First-principles data

| Crystal | Case | Method | Remark | Initial-state contribution to the O 1s binding energy shift from the average over O atoms in the defect-free film [eV] | ΔEB(O 1s, initial state) with respect to the same site in the defect-free cell [eV] |
|---|---|---|---|---|---|
| melt-quenched amorphous InGaZnO₄ (quench rate 3 K/ps) | O atom (bonded to 3 In and 1 Zn; 2.95 Å from the defect) at interstitial H (charge -1; as a hydroxyl; nearest metals Zn at 2.5 Å, Ga at 2.7 Å, Ga at 2.8 Å, Zn at 2.8 Å and In at 2.9 Å) | r2SCAN meta-GGA | not checked against measurements; a learned potential made the glass; metals trap two of the electrons, and in HSE06 such forms are almost never as stable as charge +1; without the cell's charged background, about 0.2 eV higher per unit of positive charge; with the core hole its sign may differ | -0.50 | -0.11 |